Within r2SCAN meta-GGA, TmCu₂Si₂ [I4/mmm] is found to have a wavelength (dip in reflectance) of 510 nm and a reflectance (dip in reflectance) of 43 %.
Within r2SCAN meta-GGA, Ba2Zn3Ga5 [Ibam] is found to have a wavelength (dip in reflectance) of 510 nm and a reflectance (dip in reflectance) of 54 %.